Calculated properties

Compound & Symmetry & System & Theory & Remark & Result \\
\hline
a-In–Ga–Zn–O with cation ratio In:Ga:Zn = 2:1:2 & - & Zn atom (bonded to 4 O; 2.64 Å from the defect) at an O vacancy holding two H (charge +2; as one H on metal and a hydroxyl; the missing O was bonded to 2 In and 1 Zn; nearest metals In at 1.8 Å, Zn at 2.5 Å, Zn at 2.7 Å, In at 2.8 Å and Zn at 3.2 Å) & r²SCAN & not checked against measurements; a learned potential made the glass; the structure isn't a minimum in HSE06; includes a lasting rearrangement of the glass; without the cell's charged background, about 0.2 eV higher per unit of positive charge; with the core hole its sign may differ & Zn 1s binding energy shift in the initial-state approximation, relative to the Zn mean in the pristine film 0.37 eV; Zn 1s binding energy shift without final-state effects, relative to the same atom in the absence of the defect 0.49 eV \\
cubic RuAl & Pm$\bar{3}$m, cubic & H-O interstitial pair, isostructural with CsCl, 108 atomic sites per supercell & r²SCAN & - & pair separation r(H–O) for the most stable structure identified 2.30 Å \\
monoclinic HfO$_{2}$(001) slab supported on non-crystalline SiO$_{2}$ & - & Si atom (bonded to 3 O at 1.69 to 1.75 Å and 1 Hf at 2.69 Å; 1.4 Å from the defect's centre; 0.6 Å into the amorphous SiO2 from the interface) at an O vacancy (charge -1; spin moment 1 μB; 0.6 Å into the amorphous SiO2 from the interface) in a stack & PBEsol ΔSCF on HSE06 geometries & atoms' shifts narrowly missed their lab check; one small model of the interface; the frozen core made Si's shifts 12% too large in test molecules & initial-state Si 2p CLS vs. the mean line of the defect-free a-SiO$_{2}$ interior -1.41 eV; core-hole screening part of the silicon 2p XPS peak shift from the mean position inside the defect-free amorphous SiO$_{2}$ layer -1.19 eV \\
A-La$_{2}$O$_{3}$ & - & Sr at the La position adjacent to an O-site vacancy (SrLa–VO), charge 0, spin 1/2, on the O site with 6 La at a mean 2.73 Å, about Cs symmetry, nucleus: La with 6 O at 2.30 to 2.71 Å, 4.12 Å from the atom with the most spin, mean of 2 alike & HSE & the isotropic part lacks core polarization & ¹³⁹La isotropic hyperfine coupling constant 123 MHz; lanthanum-139 axial hyperfine parameter b (with A∥ = a + 2b) 20.7 MHz \\
monoclinic ZrO$_{2}$ & P2$_{1}$/c, monoclinic & Ca at the Zr position adjacent to Ta at the Zr position (CaZr–TaZr), charge 0, spin 1/2, about C1 symmetry, nucleus: Ca with 7 O at 2.25 to 2.41 Å, part of the defect, 2.28 Å from the atom with the most spin & DD-PBE0 on HSE06 geometries & this charge is never the stable one; the isotropic part lacks core polarization & isotropic hyperfine coupling constant a$_{iso}$ of ⁴³Ca 2.68 MHz; anisotropic ⁴³Ca hyperfine constant b (A∥ = a + 2b) -0.20 MHz \\
shorted parallel-plate capacitor made of (0001)-oriented WZ Ga$_{0.67}$Sc$_{0.33}$N and (111)-oriented, silicon-terminated CoSi$_{2}$ electrodes & - & 8 cation planes thick, ordered alloy (minority cations in zigzag chains), epitaxially strained fluorite-structure CoSi$_{2}$, ideally abrupt interfaces, single polar domain & r2SCAN+rVV10 & this method missed its lab check; includes any change in the interface's bonding & change in the interfacial barrier E$_{C}$ − E$_{F}$ on ferroelectric switching (P away from minus toward the electrode) -0.66 eV; effective screening length of the electrodes -0.025 Å \\
(2×1)-reconstructed Si(100) surface with one Si–OH and one Si–H per dimer, all Si–OH on the same side of the row & - & C atom (in a molecule with no bond to the surface; bonded to 3 H and Si; one of 6 alike) of intact adsorbed SiMe3(NHSiMe3), adsorbed at a surface density of 0.85 × 10¹⁴ per cm² & PBEsol ΔSCF on r2SCAN+rVV10 geometries & its lab check passed, but had no case like this; the surface is metastable, as it has a lower form & E$_{B}$(C 1s) (adsorbate-free surface E$_{vac}$ = 0, calibrated to one experimental line) 288.93 eV \\
a-In–Ga–Zn–O with cation ratio In:Ga:Zn = 5:1:6 & - & O atom (bonded to 2 In and 2 Zn; 3.50 Å from the defect) at interstitial H (charge -1; as a hydroxyl; nearest metals Zn at 2.5 Å, Zn at 2.6 Å, Ga at 2.6 Å, Zn at 2.7 Å and Zn at 3.0 Å) & HSE06 on r2SCAN geometries & such values missed their lab check; a learned potential made the glass; it may ionize in a larger cell; metals trap two of the electrons, and in HSE06 such forms are almost never as stable as charge +1; includes a lasting rearrangement of the glass & C_Q (e²qQ/h) of ¹⁷O 5.04 MHz \\